Simulation summary

compound	space group	functional	remark	alloy formation enthalpy from the Cm parent compounds CdZn<sub>4</sub>S<sub>3</sub>Se<sub>2</sub> and CdZn<sub>4</sub>Te<sub>3</sub>Se<sub>2</sub> [meV atom⁻¹]
Cd2Zn8TeS5Se4	Pm	DFT-r2SCAN	doubtful: it includes the strain energy of another functional's geometry	1.357